We ran r2SCAN+rVV10 on ThIrBi in F4̄3m and found that its nearest neighbours (Ir–Bi) is 2.94 Å and its nearest neighbours (Th–Ir) is 2.94 Å.
When AgAu₇ in Fm3̄m is calculated with r2SCAN, the nearest neighbours (Ag–Au) is 2.91 Å and the nearest neighbours (Au–Au) is 2.91 Å.
When Zr₂₀Si₁₃ in P2/m is calculated with r2SCAN, the nearest neighbours (Zr–Si) is 2.58 Å and the nearest neighbours (Zr–Zr) is 2.81 Å.
When TiTa₃Nb₆ in P2₁/m is calculated with r2SCAN, the nearest neighbours (Nb–Nb) is 2.80 Å, the nearest neighbours (Ta–Nb) is 2.81 Å and the nearest neighbours (Ti–Nb) is 2.83 Å.
We ran r2SCAN on Sr2AgAu3Ga4 in P-4m2 and found that its nearest neighbours (Au–Ga) is 2.58 Å, its nearest neighbours (Ag–Ga) is 2.62 Å and its nearest neighbours (Sr–Au) is 3.41 Å.
We ran r2SCAN on Mg₅CuAg₄ in P4/mmm and found that its nearest neighbours (Mg–Cu) is 2.75 Å and its nearest neighbours (Mg–Ag) is 2.84 Å.
We ran r2SCAN on La₄Ni₃Si in Pmm2 and found that its nearest neighbours (Ni–Ni) is 2.38 Å, its nearest neighbours (Ni–Si) is 2.38 Å and its nearest neighbours (La–Ni) is 2.68 Å.
When CaPtCd2 in Pnma is calculated with r2SCAN, the nearest neighbours (Pt–Cd) is 2.77 Å and the nearest neighbours (Ca–Pt) is 2.96 Å.
We ran r2SCAN+rVV10 on Ca6SiBi2 in P-62m and found that its nearest neighbours (Ca–Si) is 3.09 Å and its nearest neighbours (Ca–Bi) is 3.20 Å.
We ran r2SCAN on Ce₂AgS₄ in Fdd2 and found that its nearest neighbours (Ag–S) is 2.46 Å and its nearest neighbours (Ce–S) is 2.81 Å.
We ran r2SCAN on K₃Np₂O₅F₂ in I4/mmm and found that its nearest neighbours (Np–O) is 2.15 Å, its nearest neighbours (Np–F) is 2.34 Å, its nearest neighbours (K–F) is 2.59 Å and its nearest neighbours (K–O) is 2.91 Å.
We ran r2SCAN on BaSr₂Zn₉ in R3̄m and found that its nearest neighbours (Zn–Zn) is 2.67 Å, its nearest neighbours (Sr–Zn) is 3.30 Å and its nearest neighbours (Ba–Zn) is 3.32 Å.
When K₂CuPdF₆ in I4/mmm is calculated with r2SCAN+U, the nearest neighbours (Cu–F) is 1.92 Å, the nearest neighbours (Pd–F) is 2.13 Å and the nearest neighbours (K–F) is 2.88 Å.
When GdAl₃ in R3̄m is calculated with r2SCAN, the nearest neighbours (Al–Al) is 2.71 Å and the nearest neighbours (Gd–Al) is 3.03 Å.
When BaTlBi in P3m1 is calculated with r2SCAN+rVV10, the nearest neighbours (Tl–Bi) is 3.16 Å and the nearest neighbours (Ba–Tl) is 3.44 Å.
We ran r2SCAN on Hf₃NiPd₂Ga₃ in P6̄ and found that its nearest neighbours (Pd–Ga) is 2.57 Å, its nearest neighbours (Ni–Ga) is 2.59 Å and its nearest neighbours (Hf–Ni) is 2.63 Å.
When CsNpTe2Cl in P21/m is calculated with r2SCAN+rVV10, the nearest neighbours (Np–Cl) is 2.59 Å, the nearest neighbours (Np–Te) is 3.00 Å and the nearest neighbours (Cs–Cl) is 3.37 Å.
When MnTi3Te6 in R-3 is calculated with r2SCAN, the nearest neighbours (Ti–Te) is 2.79 Å and the nearest neighbours (Mn–Te) is 2.84 Å.
We ran r2SCAN+rVV10 on HgIn₂Te₂ in P2₁/m and found that its nearest neighbours (Hg–In) is 2.92 Å and its nearest neighbours (In–Te) is 2.98 Å.
When V6Ga2Al in P-1 is calculated with r2SCAN, the nearest neighbours (V–V) is 2.53 Å, the nearest neighbours (V–Ga) is 2.56 Å and the nearest neighbours (Al–Al) is 2.58 Å.
When Y₄AgAl in P4/mmm is calculated with r2SCAN, the nearest neighbours (Y–Al) is 3.14 Å and the nearest neighbours (Y–Ag) is 3.15 Å.
When TlYbInTe3 in Cmcm is calculated with r2SCAN+rVV10, the nearest neighbours (In–Te) is 2.77 Å, the nearest neighbours (Yb–Te) is 3.16 Å and the nearest neighbours (Tl–Te) is 3.51 Å.
We ran r2SCAN+rVV10 on Cs3K3HgCl8 in R-3m and found that its nearest neighbours (Hg–Cl) is 2.72 Å, its nearest neighbours (K–Cl) is 3.10 Å and its nearest neighbours (Cs–Cl) is 3.40 Å.
When ScCuAu₄Zn₂ in R3̄m is calculated with r2SCAN, the nearest neighbours (Cu–Au) is 2.56 Å, the nearest neighbours (Au–Zn) is 2.70 Å and the nearest neighbours (Sc–Au) is 2.83 Å.
We ran r2SCAN on NaOs(PO₄)₂ in C2/m and found that its nearest neighbours (P–O) is 1.47 Å, its nearest neighbours (Os–O) is 1.92 Å and its nearest neighbours (Na–O) is 2.33 Å.
When V₂Co₃Pt₄ in C2/m is calculated with r2SCAN, the nearest neighbours (V–Co) is 2.54 Å and the nearest neighbours (Co–Pt) is 2.60 Å.
When Rb2Ac2PaS6 in C2/m is calculated with r2SCAN+rVV10, the nearest neighbours (Pa–S) is 2.74 Å, the nearest neighbours (Ac–S) is 2.97 Å and the nearest neighbours (Rb–S) is 3.36 Å.
We ran r2SCAN+rVV10 on C10H6CuN4O4 in P21/c and found that its nearest neighbours (C–H) is 1.08 Å, its nearest neighbours (C–O) is 1.23 Å, its nearest neighbours (C–N) is 1.32 Å and its nearest neighbours (Cu–O) is 1.95 Å.
When Ba₆RhSe₂Br₃ in C2/m is calculated with r2SCAN+rVV10, the nearest neighbours (Ba–Rh) is 2.99 Å, the nearest neighbours (Ba–Se) is 3.25 Å and the nearest neighbours (Ba–Br) is 3.37 Å.
When Na₂PuTe₃ in C2/m is calculated with r2SCAN+rVV10, the nearest neighbours (Pu–Te) is 3.05 Å and the nearest neighbours (Na–Te) is 3.13 Å.
We ran r2SCAN+rVV10 on TiTaTe₄ in P3̄m1 and found that its nearest neighbours (Ti–Te) is 2.76 Å and its nearest neighbours (Ta–Te) is 2.80 Å.
When VRuB in P-62m is calculated with r2SCAN, the nearest neighbours (Ru–B) is 2.16 Å and the nearest neighbours (V–B) is 2.38 Å.